Calculated properties

We ran r²SCAN on the (010) AgCdAlTe3 surface (Cm) (d_slab = 11.1 Å) and found that its electron affinity is 3.61 eV.
When the (001) surface of ScFe4P2 (P42/mnm) (7.0 Å film) is calculated with r²SCAN, the net magnetic moment is 1.54 μB/atom.
We ran PET-OMat-S (machine-learned potential) on the (11-20) surface of In4GaTe3Se2 (R-3m) (8.4 Å film) and found that its surface energy is 0.14 J/m2.
When BaPt2Au3 (P6/mmm) is calculated with HSE06, the computed band gap is 0.00 eV.
When a neutral Ag-on-Hf antisite defect (Ag_{Hf}) (next to 9 Ag and 1 Pd) in Hf2PdAg3 (P4mm) (24-atom supercell, referenced to the pure elements) is calculated with optB88-vdW (remark: doubtful: it includes the strain energy of another functional's geometry), the formation energy is 0.44 eV.
We ran PBEsol on a neutral Sb-on-Ga antisite (site 6 of 7) in Ga7AlAsSb7 (R3m) (48-atom cell) (remark: doubtful) and found that its net spin moment of the cell is 0.329 μB and its largest spin moment on one atom is 0.043 μB.
We ran HSE06 on the (100) CoPtPdNi surface (I-4m2) (d_slab = 7.5 Å) and found that its net magnetic moment is 1.00 μB/atom.
When LaMo2Si2C (P4/mmm) is calculated with HSE06, the formation energy is -0.53 eV/atom.